Simulation summary

Task: estimate the HISS result for near-interface V_O, SiO2 on Si-strained Si0.75Ge0.25(110) (distance to interface 2 = 5.5 Å, in a-SiO2, Si coordination number 2) (remark: one site in one model; shallow levels aren't counted).
Answer: lowest-energy charge state over the entire Si0.75Ge0.25 bandgap 0.00 e